Simulation summary

C2A (Ca2Al2O5) (space group Ima2), Ca-on-Al antisite (Ca_Al), 4a (0, 0, 0.49), allowed μi giving the lowest defect ΔHf; r2SCAN with HSE06 band edges (remark: further charges may be stable); formation energy with Fermi level at valence band top (charge 0) 2.58 eV; formation energy with Fermi level at valence band top (charge -1) 3.74 eV
VPt8 (space group I4/mmm), (301) surface, top layer VPt8, then VPt8; r2SCAN meta-GGA; outer atoms move out from slab middle (V) -0.20 Å
UNi2B2C (space group I4/mmm), (101) surface, top layer Ni, then B and, on the other side, top layer U, then Ni; r2SCAN meta-GGA; mean surface energy 2.46 J/m²; mean tensile surface stress averaged over directions 0.8 N/m
HoOs2Si2 (space group I4/mmm), (103) surface, ending in Os over Si; r2SCAN meta-GGA; work function 4.42 eV
Ba2Ir0.267Sn0.733O4 (space group I4/mmm), random alloy; HSE06 hybrid DFT; calculated band gap 1.25 eV
Nb2Cr2C3 (space group C2/m), (001) surface, top layer Cr, then C; r2SCAN meta-GGA; moment within spheres of topmost atoms (Cr) 2.21 μB
Ba2Zr7O16 (space group R-3), F on O's site, site 18f at 0.01 0.27 0.96; HSE06 hybrid DFT (remark: further charges may be stable); transition level above valence band (+1/0) 5.01 eV; transition level below conduction band (+1/0) 0.42 eV
AsSF (space group P21/m), F vacancy defect (Vac_F); r2SCAN+rVV10 with HSE06 band edges (remark: further charges may be stable); zero phonon line (electron capture at charge +1) 2.22 eV; relaxation energy (electron capture at charge +1) 1.04 eV; mean phonon energy (electron capture at charge +1) 17 meV; lower bound on the Huang Rhys factor (electron capture at charge +1) 61.7; classical barrier to nonradiative capture (electron capture at charge +1) 0.34 eV; emission peak if radiative (electron capture at charge +1) 1.18 eV